Simulation summary

## Ag12In3Bi [Im-3m]
DFT-r2SCAN results
cell volume per atom: 18.9 Å³ per atom